Simulation summary

At the binary-encounter-Bethe (BEB) theory on G0W0 levels//ωB97X-D3(BJ) level, gaseous ZnCl(NC4H8) (name: chloro(pyrrolidino)zinc) (remark: this method missed its lab check) shows a total electron ionization (EI) cross-section maximum of 19.3 Å².
According to HISS, an O dangling bond (backed by one Si) with added CH3 near the interface of SiO2 on the polar faces of 4H-SiC (3.3 Å into the amorphous SiO2 from interface 1, the Si face, (0001), of 4H-SiC against SiO2) (remark: one site in one model; the site was built around H, so may be tight; a lower structure may be missing; not checked against measurements) has a passivation reaction energy (negative if exothermic) exchanging atoms with graphite and H2 molecules (Fermi level at mid-gap of 4H-SiC) of -2.00 eV and a passivation energy using CH$_{4}$, liberating 1/2 H$_{2}$, negative when exothermic, with E$_{F}$ at gap centre of 4H-SiC of -0.54 eV.
At the rev-vdW-DF2 level, the band of the O-H stretch of OH bonded to Si (one mode per cell) at the reacting site after the step O-H* + SiMe3Cl → O-SiMe2Cl* + CH4 on α-cristobalite SiO$_{2}$(101) surface with 4.9 single silanol groups per nm² (1.6 nm² cell) (remark: not checked against measurements; the product may have lower forms) shows an infrared band strength per cell for out-of-plane polarisation of 11 km/mol.
According to r2SCAN+rVV10//rev-vdW-DF2, the reaction Ir(CH2CHCHCH2)(Cp)* → Ir(CH2CHCHCH2)* + (Cp)* on Ir(111) precovered with 5.6 NH per nm² (1.61 nm² cell) (remark: the same calculation in rev-vdW-DF2 missed its lab check on clean surfaces' barriers; the layer rearranges into a lower form than its reference; the layer has a lower arrangement that the search missed; counts from the reactant's rearranged layer; the top may be too high, as its layer is in a higher form than the reactant's; the search may have missed a lower arrangement of the layer; DFT didn't follow the whole path) has an activation barrier relative to the adsorbed reactant of 2.34 eV.
According to DD-r2SCAN, a defect pair of Zn substituting for In and the In vacancy in bixbyite In$_{2}$O$_{3}$ in Ia-3 (on the In site with 6 O neighbours at a mean 2.18 Å and the In site with 6 O neighbours at a mean 2.19 Å, net spin 4 μB at charge +2 and 3 μB at charge +1) (remark: the same atoms are lower as another defect; the spin is unsure; the host also self-traps holes; such barriers missed their lab check, and real ones can be far lower) has a classical hole capture barrier at charge +1 from the configuration coordinate diagram of 0.00 eV and an activation barrier for capture of a hole at charge +1, Marcus model of 0.00 eV.
At the ωB97M-V/C-PCM//B3LYP-D4 level, aqueous cleavage of the Ge-O bond in Ge(GeH$_{3}$)$_{2}$(OH)-OGeH$_{3}$ (cluster model of germanium's native oxide) by OH⁻ (3 further explicit waters, etchant at 1 mol/L, associative path) (remark: this method missed its lab check) shows a Gibbs free energy of association of the separated reactants into the reactant complex at 25 °C of 9.6 kJ/mol, a G$_{rel}$ of the Ge–O bond-forming, H-transfer transition state TS1 (25 °C, zero at separated reactants) of 33.3 kJ/mol, a free energy ΔG of the reaction intermediate referenced to infinitely separated reactants (adduct, 25 °C) of 15.1 kJ/mol, a Gibbs free energy of TS2 (Ge–O bond cleavage) relative to the separated reactants at 25 °C of 26.4 kJ/mol and a ΔG$_{PC}$ relative to isolated reactants (T = 25 °C) of 3.9 kJ/mol.
At the DFT (r2SCAN) level, an O atom (bonded to 3 Ga; 2.46 Å from the defect) at an O vacancy holding one H (charge -1; as H on metal; the missing O was bonded to 1 In and 3 Ga; nearest metals Ga at 1.8 Å, Ga at 2.0 Å, In at 2.5 Å, Ga at 2.5 Å and Ga at 3.1 Å) in amorphous In-Ga-Zn-O (In:Ga:Zn = 1:4:1) (remark: such values missed their lab check; a learned potential made the glass; metals trap two of the electrons, and in HSE06 such forms are almost never as stable as charge +1) shows a C_Q (e²qQ/h) of ¹⁷O of 4.73 MHz and a quadrupole asymmetry parameter η of 0.39.
At the ωB97M-V/C-PCM//B3LYP-D4 level, Si-N bond cleavage in Si(OH)$_{3}$-N(SiH$_{3}$)$_{2}$ (silicon nitride cluster model) by H$_{2}$O$_{2}$ in water, O-O bond of H$_{2}$O$_{2}$ retained (3 further explicit waters, etchant at 1 mol/L, associative path) (remark: this method missed its lab check; the change with temperature is unreliable; ωB97M-V's Si-N barriers are far below those from measured etch rates) shows a log10(k$_{Eyring}$/s⁻¹) per bond at 80 °C with 1 mol/L etchant of -4.7.
According to r2SCAN ΔSCF on r2SCAN+rVV10 geometries, an O atom (bonded to C, and to Si of the surface; O-C 1.33 Å, O-surface Si 1.71 Å; one of 2 alike) of intact adsorbed dicobalt hexacarbonyl tert-butylacetylene on bare β-Si$_{3}$N$_{4}$ (0001) surface (coverage 0.67 per nm²) (remark: not checked against measurements; the surface is metastable, as it has a lower form; partly dissociated, with a bond stretched by over 18%; at best metastable, as a reacted form is lower; a bond of the surface opens) has an initial-state part of the O 1s shift (relative to O bonded to C in gaseous CCTBA) of -0.77 eV.
At the DD-RSH-CAM level, Pb substituting for Mg in ordered Mg$_{0.5}$Zn$_{0.5}$O in Pmc2$_{1}$ (an ordered alloy) (remark: spin-orbit coupling matters here, and is left out; the host's gap may be too wide) shows an ε(1+/2+) − E$_{v}$ of 2.88 eV, an E$_{c}$ − ε(1+/2+) of 2.85 eV, an ε(0/1+) − E$_{v}$ of 3.38 eV and an E$_{c}$ − ε(0/1+) of 2.35 eV.
According to RPBE//rev-vdW-DF2, the reaction cyclo[CH2CH2CH2CH2CH]* → cyclo[CH2CH2CH2CHCH]* + H* on Mo/N-terminated β-Mo2N(001) (remark: not checked against measurements) has a ΔE$_{r}$ (each adsorbed species calculated separately) of -0.10 eV.
According to r2SCAN+rVV10, a shorted capacitor of polar (Pca21) HfO2 (001) between Mo(110) electrodes (8 cation planes thick, bcc Mo strained to fit the film, abrupt single-domain model, polarization counted from cubic fluorite, with 1/2 N added for each outermost cation at its top interface, polarized away from the top interface, planes counted from the interface that the polarization points away from) (remark: not checked against measurements) has an average cation Bader charge in cation layer 7 of 2.65 e and an average cation Bader charge in cation layer 8 of 2.30 e.
At the r2SCAN+rVV10 level, rock salt GaN with Zn on 12.5% of the cation sites and Sn on 12.5% of the cation sites (stress-free, one quasi-random Ga36Zn6Sn6N48 cell) shows a volume per cation site of 19.58 Å³.
At the hybrid DFT (HSE06) level, P on Se's site in free-standing monolayer WSe2 (2H) under 4% biaxial tension (remark: such sites, shapes and spins missed their lab check) shows a total spin magnetisation (q = +1) of 0.0 μB, a nearest-neighbor P–W distance in charge state +1 of 2.36 angstrom, a Bader charge of the P atom in charge state +1 of -0.57 e, a total spin magnetisation (q = 0) of 1 μB, a nearest-neighbor P–W distance in charge state 0 of 2.40 angstrom and a Bader charge of the P atom in charge state 0 of -0.59 e.
At the RPBE on r2SCAN geometries level, the recoil ejection of H from the surface of pristine Ge(100) in the p(2×2) buckled-dimer reconstruction after an uptake of 4.7 HCl nm⁻² (kick along the outward normal to the H atom, which has 1 H-Ge bond to the surface and lies 0.50 Å below the highest atom, 1.28 nm² cell at 0 K) (remark: the same calculation in r2SCAN missed its lab check on differences between elements' cohesive energies) shows a frozen-geometry removal energy E$_{rem}$ of neutral H of 3.01 eV.
At the DFT (r2SCAN) level, TiO$_{2}$ in P4$_{2}$/mnm (rutile-type structure, in shear on (010) along [001], other stresses relaxed) (remark: past the first instability in r2SCAN) shows a deformation energy (24.5% strain in shear) of 231.5 meV atom⁻¹, a deformation energy (28% strain in shear) of 295.1 meV atom⁻¹, a deformation energy (31.5% strain in shear) of 363.5 meV atom⁻¹, a deformation energy (33.4% strain in shear) of 402.6 meV atom⁻¹, a deformation energy (35% strain in shear) of 434.4 meV atom⁻¹ and a deformation energy (36.8% strain in shear) of 469.7 meV atom⁻¹.
At the hybrid DFT (HSE06) level, a defect pair of Ge substituting for La and an O interstitial in hexagonal La$_{2}$O$_{3}$ in P-3m1 (charge 0, spin 1/2, about C1 symmetry, nucleus: La with 7 O at 2.37 to 2.67 Å, 2.63 Å from the atom with the most spin) (remark: this charge is never the stable one) shows a Voronoi atomic spin population ρ of -0.002 electrons and a d contribution to the site's PAW-sphere spin magnetisation of -0.001 electrons.
At the r2SCAN with HSE06 band edges + a hydrogenic model with r2SCAN's band mass level, Bi on Ba's site in tetragonal BaTiO3 in P4mm (remark: the perfect host is probably unstable at 0 K; spin-orbit coupling matters here, and is left out; the host's gap is unsure) shows an ε(0/1+) − E$_{v}$ of 3.31 eV and an E$_{c}$ − ε(0/1+) of 0.00 eV.
At the HSE06 ΔSCF on r2SCAN+rVV10 geometries level, an N atom (bonded to H and 2 C, and to Zr of the surface) of intact adsorbed HNMe2 on monoclinic ZrO$_{2}$(-111) hydroxylated to 4.5 bridged OH groups/nm² (coverage 0.75 per nm²) (remark: not checked against measurements) shows a N 1s core-level binding energy shift relative to N bonded to H and 2 C in HNMe2 vapor of -0.19 eV.
At the DFT (r2SCAN) level, vacancy-assisted Ru migration in HfC in Fm-3m (on Hf's site, paired with a vacancy of Hf) (remark: not checked against measurements; a lower path may be missing; activation energies built on it missed their lab check) shows a migration energy for three-dimensional diffusion of 4.55 eV and a highest saddle-point energy for solute jumps, relative to the most stable solute–vacancy pair of 3.71 eV.
At the DD-r2SCAN level, Cu substituting for Si in 3C-SiC in F-43m (net spin 2 μB at charge +1 and 3 μB at charge 0) (remark: the spin is unsure; such barriers missed their lab check, and real ones can be far lower) shows an activation barrier for capture of a hole at charge 0, Marcus model of 0.01 eV.
According to HSE06 (partly with r2SCAN force constants) + T-matrix, Zr on Al's site in α-Al2O3 in R-3c (neutral, 1 unpaired electron) (remark: not checked against measurements; leaves out scattering by the defect's spin or reorientation) has a lowest phonon resonance frequency (sharp or broad resonance) in the scattering phase shifts of 4.2 THz.
At the hybrid DFT (HSE06) level, a defect pair of Mg substituting for In and Sn substituting for In in zinc blende InP (in its lowest form at each charge) shows a lowest eigenvalue of the elastic dipole tensor in charge state 0 (positive for lattice expansion) of -1.2 eV, a median of the three elastic dipole tensor eigenvalues for the defect with charge 0 (positive when the crystal tends to expand) of -1.2 eV and a largest principal value of the elastic dipole tensor in charge state 0 (positive for lattice expansion) of -1.0 eV.
At the DFT (PBEsol) level, (Pb, Ta) co-doped rutile TiO$_{2}$ with 1 Pb and 2 Ta on Ti sites in 16 formula units (lowest arrangement found, stress-free, space group P1) (remark: not checked against measurements; the rutile cell can't hold a distortion that may lower it) shows a minimum Γ-point optical phonon wavenumber (48-atom cell, without LO/TO splitting) of 38 cm^-1 and a highest optical phonon frequency at q = 0 (48-atom cell, no non-analytical correction) of 830 cm^-1.
At the DFT (r2SCAN) level, Mg at the coincidence interface of Cu(111) with W(110) (one solute atom per 1.11 nm², matched at 10:8 surface cells, rotated by 5.3°, W strained by -0.3% and -2.3%) (remark: not checked against measurements; an idealized interface, with no sites tried inside the W; the conductor would break within itself first) shows a surface segregation energy of the solute at the W fracture surface relative to a substitutional site in bulk Cu (negative = favorable) of -0.55 eV.
At the DFT (r2SCAN) level, heavily doped AlSb (F-43m) with 1.56% substitution of Al by Mg ([Mg] = 2.7×10²⁰ cm⁻³) (periodic array of neutral dopants, at the undoped r2SCAN+rVV10 lattice, no spin-orbit coupling) (remark: the same calculation in HSE06 missed its lab check) shows a m$_{opt}$ (pristine host, rigid-band model, equal hole density) of 0.400 m_e and an unscreened Drude plasma frequency of the pure host with equivalent rigid-band hole doping of 0.960 eV.
According to DFT (r2SCAN), a Ga atom (bonded to 5 O; 2.69 Å from the defect) at interstitial H (charge +1; as a hydroxyl; nearest metals In at 2.6 Å, Ga at 2.7 Å, In at 2.7 Å, In at 2.8 Å and In at 2.8 Å) in amorphous In-Ga-Zn-O (In:Ga:Zn = 3:1:1) (remark: such values missed their lab check; a learned potential made the glass) has a nuclear quadrupole coupling constant C_Q of ⁷¹Ga of 9.9 MHz and a quadrupole asymmetry parameter η of 0.84.
At the DFT (r2SCAN) level, fluorine interstitial in low-density a-InGaZnO$_{4}$ with a density of 4.75 g cm⁻³ (charge -1, as a fluoride ion, with F bonded to Zn at 1.96 Å, Zn at 2.29 Å) (remark: a learned potential made the glass) shows a highest harmonic wavenumber of the defect with the host atoms frozen of 335 cm^-1 and a Bader charge on that F atom of -0.81 e.
At the LAK on r2SCAN geometries level, an O atom (neighbours Ga at 1.84 Å (which has 4 O), In at 2.11 Å (5 O), In at 2.17 Å (5 O); 2.37 Å from the defect) at an O vacancy holding one H (charge +1; as H on metal; the missing O was bonded to 1 In, 1 Ga and 2 Zn; nearest metals Zn at 1.8 Å, Zn at 1.9 Å, In at 2.2 Å, Ga at 2.3 Å and Zn at 3.4 Å) in amorphous In-Ga-Zn-O (In:Ga:Zn = 2:1:3) (remark: such values missed their lab check; a learned potential made the glass; the sign means little, as η is near 1) shows a C_Q (e²qQ/h) of ¹⁷O of 2.54 MHz and a quadrupole asymmetry parameter η of 0.97.
At the harmonic transition-state theory on rev-vdW-DF2 level, the reaction SiH2N(C(CH3)(NCH3))(CH3)* → Me-amd* + SiH2* on Co/Si-terminated CoSi2(110) (Me-amd: N,N'-dimethylacetamidinate) (remark: this method missed its lab check on barriers) shows a log10 of the rate constant of the forward reaction in s⁻¹ at 200 °C of 8.5, a log10 of the rate constant of the forward reaction in s⁻¹ at 300 °C of 9.4, a log10 of the rate constant of the forward reaction in s⁻¹ at 400 °C of 10.0 and a common logarithm of the rate constant of the back reaction in s⁻¹ per site, at 300 °C and unit coverages of 6.8.
According to RPBE//rev-vdW-DF2, the reaction TiCp2* → Ti(cyclo[CCHCHCHCH])(Cp)* + H* on Si/Ti-terminated C54-TiSi2(131) (axes a < b < c) (remark: this method puts whole depositions too far uphill; an adsorbate's ring lies on the surface, and has nearly left its metal) has a ΔE$_{r}$ (each adsorbed species calculated separately) of 0.04 eV.
According to r2SCAN ΔSCF on HSE06 geometries, an O atom (bonded to 1 H at 1.01 Å and 2 Al at 1.75 to 1.85 Å; bonded to the added H; 2.3 Å into the amorphous Al2O3 from the interface) at an O vacancy with added 2 H (charge +4; 2.0 Å into the amorphous Al2O3 from the interface) in a stack of amorphous Al2O3 on amorphous SiO2 (remark: atoms' shifts narrowly missed their lab check; one small model of the interface; includes a wider rearrangement of the stack; an unsure alignment; atoms move off their sites; the passivant doesn't stay bonded at the defect) has an O 1s core-level shift with respect to the mean binding energy in the interior of a-Al$_{2}$O$_{3}$ without the defect of 3.41 eV.